Simulation summary

r2SCAN+rVV10 predicts that NbOI<sub>2</sub>-type monolayer NbOI<sub>2</sub> (at +2% strain along the halogen-bridged axis with the other axis held, relaxed from a polar start) (remark: not checked against measurements) has a 2D stress along the metal–O chain axis (sign convention: tension > 0) of 0.10 N/m and a 2D stress along the halide-bridging axis, tensile taken as positive of 1.36 N/m.